With optB86b-vdW, we obtain for the AbC/AcB structure of antiparallel (AP) bilayer SnS$_{2}$ (with -4% biaxial strain applied, stacking notation starts at the bottom, capitals mark anions) (remark: not checked against measurements) a valence band maximum relative to the vacuum above of -6.487 eV and a conduction band minimum relative to the vacuum above of -5.270 eV.
With rev-vdW-DF2, we obtain for decomposition of adsorbed CH$_{3}$C to adsorbed CH$_{3}$ and adsorbed atomic carbon on the Ir(211) surface (remark: this method missed its lab check) an activation barrier from the adsorbed reactant of 1.53 eV.
With hybrid DFT (HSE06), we obtain for the boron vacancy in hexagonal boron nitride (measured cell parameters, net charge -2, electron spin 1/2, defect symmetry close to Cs) a net spin on all the B atoms of 0.01 electrons and a net spin on all the N atoms of 0.99 electrons.
Calculations on the reaction Ni(acac)2* → Ni(CH3C(O)CC(CH3)O)(acac)* + H* on Al/Ni-terminated NiAl(110) precovered with 2.4 CH3 per nm² (1.64 nm² cell, acac: acetylacetonate) with r2SCAN+rVV10//rev-vdW-DF2 (remark: the same calculation in rev-vdW-DF2 missed its lab check on clean surfaces' barriers; any barrier to entering the layer is left out) yield an energy of the transition state relative to the gas-phase reactant of -0.24 eV.
With DFT (r2SCAN), we obtain for Pu2C3-type dilanthanum tricarbide (r2SCAN-relaxed structure) a mean Fermi velocity of 1.70 ×10⁵ m/s.
Calculations on Zn on Si's site in α-quartz SiO2 (space group P3221) (in its lowest form at each charge) with hybrid DFT (HSE06) (remark: not checked against measurements) yield a change in formation energy at a hydrostatic volume change of -1.5% (charge -2, Fermi level at the valence band top) of 38 meV, a change in formation energy at a hydrostatic volume change of +1.5% (charge -2, Fermi level at the valence band top) of -41 meV, a change in formation energy at -2% biaxial strain in the (001) plane (charge -2, Fermi level at the valence band top) of 123 meV, a change in formation energy at +2% biaxial strain in the (001) plane (charge -2, Fermi level at the valence band top) of -161 meV, a change in formation energy at -1% strain under uniaxial stress along [100] in the most favourable orientation (charge -2, Fermi level at the valence band top) of 5 meV and a change in formation energy at +1% strain under uniaxial stress along [100] in the most favourable orientation (charge -2, Fermi level at the valence band top) of -73 meV.
Calculations on silver on the gallium site in InGaZnO$_{4}$ (indium gallium zinc oxide) (space group P2/m) (Ga and Zn ordered in rows, charge -1, spin 1/2, about Cs symmetry, nucleus: Zn with 5 O at 2.00 to 2.13 Å, 3.12 Å from the atom with the most spin, mean of 2 alike) with hybrid DFT (HSE06) (remark: the isotropic part lacks core polarization) yield a principal ⁶⁷Zn hyperfine value (smallest in size) of -4.49 MHz, a principal ⁶⁷Zn hyperfine value (middle in size) of -4.77 MHz and a principal ⁶⁷Zn hyperfine value (largest in size) of -4.85 MHz.
Calculations on an isolated neutral Ni–Ag atom pair (lowest-lying state found, rV(r)/(Z_1Z_2) in atomic units) with scalar-relativistic r2SCAN (remark: not checked against measurements) yield a screening function (2.2 Å apart) of -0.000188.
With DFT (r2SCAN), we obtain for F interstitial in amorphous In-Zn-O (In:Zn = 1:3) (charge state -1, fluoride ion, bond lengths F–Zn 2.02 Å and F–In 2.19 Å) (remark: a learned potential made the glass) a highest harmonic wavenumber of the defect's atoms, with the host held of 378 cm-1 and a Bader charge of that F of -0.81 e.
Calculations on antimony on the phosphorus site in zinc blende boron monophosphide with hybrid DFT (HSE06) yield an only stable charge of 0.00 e.
With DFT (r2SCAN), we obtain for a complex of interstitial oxygen and oxygen on the carbon site in 4H-carborundum (space group P6$_{3}$mc) (4H polytype, charge 0, C1 but nearly Cs symmetry, local vibrational mode: the highest of 3, an asymmetric Si-O-Si stretch) a harmonic wavenumber of 1122 cm-1 and a harmonic wavenumber (¹⁸O in place of ¹⁶O at both of the defect's O) of 1074 cm-1.
Calculations on the gas-phase dissociative electron attachment e⁻ + WFCl5 → WFCl4 + Cl⁻ with r2SCAN-D4//ωB97X-D3(BJ) (remark: not checked against measurements) yield a thermochemical threshold energy at 0 K of -1.00 eV.
Calculations on the gas-phase TS for protolytic formation of SiCl$_{3}$NHNH$_{2}$ from SiHCl$_{3}$ and N$_{2}$H$_{4}$ with release of H$_{2}$ (via the spin-singlet route) with ωB97X-D3(BJ) yield a Si-H distance (breaking bond) of 1.78 Å, a Si-H Mayer bond order (breaking bond) of 0.51, a H-N distance (breaking bond) of 1.28 Å, a H-N Mayer bond order (breaking bond) of 0.41, a Si-N distance (forming bond) of 1.84 Å and a Si-N Mayer bond order (forming bond) of 0.94.
With DFT (r2SCAN), we obtain for interstitial hydrogen in alpha-quartz germanium(IV) oxide (space group P3$_{1}$21) (charge +1, atom: O with 1 H at 1.00 Å and 2 Ge at 1.88 to 1.90 Å, 1.0 Å from the defect) a Bader charge of O (ground state) of -1.30 e and a change in the Bader charge of O (from the perfect crystal) of -0.04 e.
Calculations on oxygen diffusing interstitially in Ti$_{2}$AlC (space group P6$_{3}$/mmc) (fastest diffusion direction, in the (001) plane, p(H$_{2}$O) = p(H$_{2}$) = 1 bar, assuming a dilute solution and no compound formation) with r2SCAN + harmonic transition-state theory (remark: not checked against measurements; one saddle of the network is mostly a move of host atoms, with an assumed prefactor; reaching this path from the most stable site may cost more; beyond the dilute limit, so only a formal value) yield a log10 of the permeability in atoms/(m s) (100 °C) of 24.4, a log10 of the permeability in atoms/(m s) (400 °C) of 22.7 and a log10 of the permeability in atoms/(m s) (800 °C) of 22.0.
Calculations on the gas-phase reaction Al(N(CH3)2)2(iPr-amd) → Al(CH3CH(CH3)NC(CH2)NCH(CH3)CH3)(N(CH3)2) + HN(CH3)2 (iPr-amd: N,N'-diisopropylacetamidinate) with transition-state theory on CCSD(T)//PBE0-D3(BJ) with Lindemann falloff (remark: the same calculation in ωB97M-V missed its lab check on main-group rates; the saddle lies below the separated products) yield a log10 of the rate constant in s⁻¹ (300 °C, in 100 Pa of N2) of -4.3.
With r2SCAN-D4/SMD//B3LYP-D4, we obtain for the Si(OH)F$_{2}$-SiH$_{3}$ + HO$_{2}$⁻ reaction in water (Si–Si bond oxidation, silicon cluster model) (explicit solvation by 3 extra waters, 1 molar etchant, oxidation in more than one elementary step) (remark: this method missed its lab check; the change with temperature is unreliable) a log10 of the Eyring rate per bond in s⁻¹ (80 °C, 1 mol/L of etchant) of 8.7.
Calculations on N occupying the oxygen site in amorphous 3:1:2 In-Ga-Zn oxide (O site originally coordinated by three In atoms at 2.08, 2.09 and 2.12 Å) with hybrid DFT (HSE06) (remark: a learned potential made the glass; not checked against measurements, and a related check on crystals missed; a single hole may be bound too weakly; one site in one model) yield a transition level below conduction band (+1/0) of 0.92 eV, a transition level below conduction band (0/-1) of 0.20 eV, a transition level above valence band (+1/0) of 1.24 eV and a transition level above valence band (0/-1) of 1.95 eV.
Calculations on Cl/Ru(0001) with 7.9 Cl atoms nm⁻² adsorbed on the originally clean surface (0.76 nm² surface cell) with rev-vdW-DF2//r2SCAN+rVV10 (remark: r2SCAN+rVV10 missed its lab check on level shifts) yield a work function of 5.49 eV and a change in work function from the unmodified surface of 0.26 eV.
With harmonic transition-state theory on r2SCAN+rVV10//rev-vdW-DF2, we obtain for the dissociation of adsorbed MoO$_{2}$NCl into adsorbed MoO$_{2}$N and Cl on Mo/N-terminated β-Mo$_{2}$N(001) (remark: the same calculation in rev-vdW-DF2 missed its lab check on barriers) a log10 of the forward rate constant in s⁻¹ (200 °C) of 11.5, a log10 of the forward rate constant in s⁻¹ (300 °C) of 11.7, a log10 of the forward rate constant in s⁻¹ (400 °C) of 11.9 and a log10 of the backward rate constant in s⁻¹ (300 °C, per site at unit coverages) of 9.9.
With DFT (r2SCAN), we obtain for an oxygen substitutional in diamond cubic elemental silicon (space group Fd-3m) (charge +1, C2v symmetry, atom: the defect's O, with 2 Si as neighbours) a single-atom (Einstein) wavenumber (stiffest axis, with all other atoms held) of 708 cm-1, a single-atom (Einstein) wavenumber (middle axis, with all other atoms held) of 324 cm-1 and a single-atom (Einstein) wavenumber (softest axis, with all other atoms held) of 225 cm-1.
Calculations on aqueous-phase [In(NH$_{3}$)(H$_{2}$O)$_{5}$]3+ (octahedral, S = 0) with ωB97M-V/SMD//B3LYP-D4 with no outer waters yield an intrinsic atomic orbital charge on In of 1.75 e, an intrinsic atomic orbital charge on the ammonia ligand of 0.28 e, a mean intrinsic atomic orbital charge per water ligand of 0.19 e and an intrinsic atomic orbital charge on the most positive H of 0.448 e.
Calculations on a complex of a native oxygen interstitial and interstitial hydrogen in HfO$_{2}$ (hafnium(IV) oxide) (space group Pca2$_{1}$) (charge 0, spin 1/2, about C1 symmetry, nucleus: Hf with 8 O at 2.07 to 2.25 Å, 2.22 Å from the atom with the most spin) with DD-PBE0 on HSE06 geometries (remark: this charge is never the stable one; the electron may be partly the host's own; the isotropic part lacks core polarization) yield an isotropic ¹⁷⁷Hf hyperfine coupling a of -20.8 MHz and an axial ¹⁷⁷Hf hyperfine coupling b (A∥ = a + 2b) of -1.00 MHz.
With HSE06 on r2SCAN+rVV10 geometries, we obtain for a free-standing (0001) film of 2 cation layers cut from wurtzite (P63mc) GaN (2×2 cell, with 3 × (F⁻ added on the positive face and H⁺ added on the negative face) per 35 Å² cell) (remark: not checked against measurements; rough, as the bare film leaves this phase) an energy change from the bare film (per pair of charges put on the faces, taking up HF, negative if favorable) of -1.569 eV.
With dielectric-dependent range-separated hybrid r2SCAN, we obtain for chlorine adatom on a free-standing trigonal-prismatic (2H) WS$_{2}$ monolayer a most stable charge with Fermi level in mid gap of 0.00 e, a highest stable charge of 1 e and a lowest stable charge of -1 e.
With RPBE on r2SCAN+rVV10 geometries, we obtain for one Ir atom on free-standing monolayer 1T-PtSe2 with two Se vacancies, one in each face and as close as they can be (remark: the same calculation in r2SCAN+rVV10 missed its lab check) an energy relative to the free atom (at the transition state for passing through) of -3.53 eV and an energy relative to an adatom on the pristine sheet (at the transition state for passing through) of -0.37 eV.
Calculations on sulfur impurity at the CSL Σ3 (111)[1-10] symmetric tilt boundary in face-centred cubic rhodium (area per solute atom of 0.75 nm²) with RPBE (remark: only its sign in r2SCAN was checked against measurements) yield a Rice-Wang change in the work of separation per solute atom (negative if embrittling) (solute left where the cleavage finds it) of -2.06 eV.
Calculations on a Si dangling bond (backed by three Si) near the interface of HfO2/SiO2 on Si(001) (0.6 Å into the Si from interface 4, the lower (001) face of Si against SiO2, total charge 0, reaction: Si• + H2O → Si-OH + H) with HISS (remark: one path at one site in one model; the released atom ends up bonded, not free; not checked against measurements) yield an energy of the initial state relative to the neutral dangling bond alone and H2O in the gas of 0.11 eV, an energy of the transition state relative to the neutral dangling bond alone and H2O in the gas of 1.47 eV and an energy of the final state relative to the neutral dangling bond alone and H2O in the gas of 0.44 eV.
Calculations on the gas-phase reaction SiI3OCH(CH2N(CH3)2)(CH3) → SiI3OC(CH2)(CH3) + HN(CH3)2 with CCSD(T)//PBE0-D3(BJ) (remark: not checked against measurements) yield a reaction enthalpy at 298 K of 80.4 kJ/mol.
With r2SCAN with semicore states, we obtain for an O atom (bonded to 2 In and 1 Ga at 1.87 to 2.21 Å) in amorphous In-Ga-Zn-O (In:Ga:Zn = 3:2:1) (defect-free, melt-quenched sample 2) (remark: such values missed their lab check; a learned potential made the glass) a quadrupole coupling C_Q of ¹⁷O of 3.86 MHz.
With r2SCAN+rVV10, we obtain for one He atom on free-standing graphene with a ten-atom hole (two fused rings) whose 8 rim atoms each carry one H (at the maximum of the minimum-energy path through the sheet) a deformation energy of the sheet of 0.00 eV and a net spin moment of 0.00 μB.
With r2SCAN+rVV10, we obtain for a free-standing (110) film of 6 cation layers cut from tetragonal (P42/nmc) Hf0.5Zr0.5O2 (indexed on a 3.6 × 3.6 × 5.2 Å cell, Hf and Zr in alternate planes, with 2 HCl taken up on each face per 26 Å² cell) (remark: not checked against measurements; it may have no barrier to the lower form; only metastable) a polar displacement of the cations relative to the anions in the film's middle (in-plane magnitude) of 0.062 Å and a polar displacement of the cations relative to the anions in the film's middle (out-of-plane magnitude) of 0.000 Å.